When the gas-phase dissociation InFCl → InF + Cl is calculated with CCSD(T)//ωB97X-D3(BJ) (remark: not checked against measurements), the D_0 is 1.63 eV.

We ran r2SCAN on a Zn atom (bonded to 4 O at 1.97 to 2.09 Å) in amorphous InGaZnO4 (cooled at 3 K/ps) (defect-free, quenched sample 8) (remark: such values missed their lab check; a learned potential made the glass) and found that its electric quadrupole interaction constant C_Q(⁶⁷Zn) is 34.3 MHz and its EFG tensor asymmetry is 0.41.

When interstitial Y in amorphous Si4O5N2 (E_F = E_g/2 above the VBM) is calculated with r²SCAN+rVV10 on r²SCAN geometries (remark: not checked against measurements; a learned potential made the glass), the energetically favoured charge state is 1 e.

We ran r²SCAN+rVV10 on the reaction NH2* + BuSH → SBu* + NH3 (BuSH = butanethiol) on NH2/NH3-terminated AlN(0001), with NH2 on 3/4 and NH3 on 1/4 of the topmost Al atoms (simulation cell cross-section 1.00 nm²) (remark: this method missed its lab check on barriers; the polar slab has an unscreened field; the saddle may be that of another motion) and found that its activation barrier from the adsorbed state is 1.98 eV and its ΔE‡ relative to the separated reactants is 1.43 eV.

When a single gas-phase pair of neutral Sc and Tl atoms (lowest state identified, atoms colliding head-on, vs. initial relative kinetic energy) is calculated with scalar-relativistic PBE0 (remark: not checked against measurements; lacks spin-orbit coupling, which matters here), the minimum interatomic separation R_min in a collision at 1 eV is 2.210 Å, the minimum interatomic separation R_min in a collision at 3 eV is 2.039 Å, the minimum interatomic separation R_min in a collision at 10 eV is 1.757 Å, the minimum interatomic separation R_min in a collision at 30 eV is 1.465 Å and the minimum interatomic separation R_min in a collision at 100 eV is 1.147 Å.

When a Ga atom (neighbours O at 1.94, 1.95, 1.95 and 1.98 Å; H at 1.66 Å; nearest metal In at 2.96 Å; 1.66 Å from the defect) at an O vacancy holding two H (charge 0; as two H on metals; the missing O was bonded to 2 In and 2 Ga; nearest metals Ga at 2.1 Å, In at 2.1 Å, Ga at 2.2 Å, In at 2.5 Å and Ga at 3.3 Å) in non-crystalline In-Ga oxide of metal composition In:Ga = 3:1 is calculated with LAK ΔSCF on r²SCAN geometries (remark: not checked against measurements; a learned potential made the glass), the Ga 2p binding energy relative to the average for gallium in the defect-free film is -0.15 eV.

When the breaking of the Ga-O bond in a cluster model of Ga2O3, GaF2(H2O)-OGa(OH)2(H2O), on reaction with HF in the aqueous phase (3 additional explicit water molecules, 1 M etchant, pathway in which the metal first binds the incoming group) is calculated with ωB97M-V/SMD//B3LYP-D4 (remark: this method missed its lab check; includes the metal's uptake of water; the metal may hold too few waters; forms with a further bridge, which can be much lower, were left out), the E_el(reactant complex) − E_el(separated reactants) is -86.2 kJ mol⁻¹, the TS1 electronic energy relative to infinitely separated reactants (Ga-F bond forming, H transferring) is -72.2 kJ mol⁻¹, the relative electronic energy of the intermediate with the bond uncleaved and a new ligand other than water at the metal center (separated reactants = 0) is -104.0 kJ mol⁻¹, the TS2 electronic energy (Ga-O bond breaks, vs. free reactants) is -82.2 kJ mol⁻¹ and the ΔE_el(separated reactants → product complex) is -96.4 kJ mol⁻¹.

We ran r²SCAN with HSE06 band edges on a boron interstitial defect in cubic calcium fluoride (Fm-3m) (atoms exchanged with reservoirs of the pure elements) (remark: a lower state may be missing; an unsure finite-size correction; not checked against measurements) and found that its formation energy with the Fermi level at midgap is 3.45 eV and its energetically most favorable charge state, Fermi level halfway between VBM and CBM is 3 e.

When C on O's site next to a vacancy of O in monoclinic ZrO2 (P21/c) (charge -1, spin 1/2, on the O site with 4 Zr at a mean 2.21 Å and the O site with 3 Zr at a mean 2.09 Å, about C1 symmetry, nucleus: Zr with 7 O at 2.06 to 2.28 Å, 3.39 Å from the atom with the most spin) is calculated with DD-PBE0 on HSE06 geometries (remark: hardly checked against measurements for such a metal; the orbital term is left out, and may be large; the isotropic part lacks core polarization), the ⁹¹Zr dipolar hyperfine term T (A∥ = a_iso + 2T) is -0.46 MHz.

We ran HSE06 on wurtzite BeO with Zn on 8.33% of the cation sites (stress-free, one quasi-random Be44Zn4O48 cell) (remark: not checked against measurements) and found that its piezoelectric coupling coefficient k_t^2 is 0.4 %.

We ran rev-vdW-DF2 on the band of the antisymmetric Ge-H stretch of GeH3 bonded to Ge (4 modes per cell) at the reacting site after the step Ge2H6(g) → GeH3* + GeH3* (at neighbouring atoms of two dimers in one row (bare Ge and bare Ge)) on Si (001) (2×1 phase, H-capped elsewhere) (supercell cross-section 2.4 nm²) (remark: not checked against measurements; the product may have lower forms) and found that its integrated IR absorption intensity per cell, polarised along the surface normal is 25 km/mol.

We ran r²SCAN+rVV10//rev-vdW-DF2 on (CH3)3CN adsorbed on Mo(110) precovered with 7.1 Cl per nm² (1.12 nm² cell) (remark: the same calculation in rev-vdW-DF2 missed its lab check on clean surfaces) and found that its formation energy w.r.t. CH4(g) + NH3(g) + H2(g) is 2.09 eV and its E_ads − E_ads(clean surface), positive if weaker is 1.21 eV.

When solid Fe(C7H7O)2 (C7H7O has SMILES CC([O-])=C1C=CC=C1) (crystalline molecular solid, P21/c symmetry, primitive-cell Z = 4) is calculated with rev-vdW-DF2 (remark: this method missed its lab check on differences between like compounds; this functional's sublimation energies depend on the pseudopotentials), the electronic sublimation energy (no vibrational corrections) is 132.1 kJ mol⁻¹, the ΔH_subl at T = 298 K is 125.6 kJ mol⁻¹, the negative of the intermolecular contribution to the lattice energy (−U_inter) is 148.9 kJ mol⁻¹ and the molecular relaxation energy (gas-phase minimum minus isolated molecule at its crystal geometry) is -16.8 kJ mol⁻¹.

We ran B3LYP-D4/C-PCM on the intermediate in the aqueous cleavage of the Si-Si bond of Si(SiH3)2(OH)-SiH3 (a cluster model of silicon) by F⁻ (4 further explicit waters, etchant at 1 mol/L, associative path; at this point: adduct) and found that its internuclear distance of the scissile Si–Si bond to the leaving group is 2.339 Å, its silicon–fluorine distance in the new bond is 2.318 Å and its ∠(new bond, bond to LG) is 76 degrees.

When Ru on Al's site in YAG (Y3Al5O12) (Ia-3d) (on the 16a site with 6 O neighbours at a mean 1.92 Å) is calculated with r2SCAN, the Ru–O nearest-neighbour bond length for charge -1 is 2.13 Å and the ruthenium displacement from the lattice site in the -1 charge state is 0.01 Å.

We ran HSE06-D3(BJ) on r²SCAN+rVV10 geometries on the WSSe/WSSe bilayer (AbA BcB, bottom layer S-W-Se, top layer Se-W-S, both read upward) (anion positions in capital letters, lowest atomic plane first) (remark: not checked against measurements) and found that its electrostatic potential of the top vacuum region relative to the bottom one is -33.1 mV.